DFT results

DFT-r2SCAN gives CaNb<sub>2</sub>O<sub>4</sub> (calcium niobium oxide) in Pbcm, No. 57 (remark: with a line 84% as strong at 446 cm⁻¹) a strongest infrared line of 636 cm⁻¹.

DFT-r2SCAN gives BaZn<sub>2</sub>O<sub>3</sub> (barium zinc oxide) in Immm, No. 71 a strongest infrared line of 162 cm⁻¹, a strength of the strongest infrared line of 1310 km/mol per formula unit, a strength per volume of all the infrared lines of 47.50 km/mol per Å³, a share of the strongest infrared line in the strength of all of 35 % and a highest vibration at Γ, without the longitudinal shift of 552 cm⁻¹.

DFT-r2SCAN predicts that F6 In1 P1 in R-3m, No. 166 has a strongest infrared line of 792 cm⁻¹, a strength of the strongest infrared line of 1257 km/mol per formula unit, a strength per volume of all the infrared lines of 21.55 km/mol per Å³, a share of the strongest infrared line in the strength of all of 49 % and a highest vibration at Γ, without the longitudinal shift of 804 cm⁻¹.

DFT-r2SCAN gives CaSnO<sub>3</sub> (calcium tin oxide) in R-3, No. 148 a strongest infrared line of 440 cm⁻¹, a strength of the strongest infrared line of 1092 km/mol per formula unit, a strength per volume of all the infrared lines of 49.75 km/mol per Å³, a share of the strongest infrared line in the strength of all of 33 % and a highest vibration at Γ, without the longitudinal shift of 624 cm⁻¹.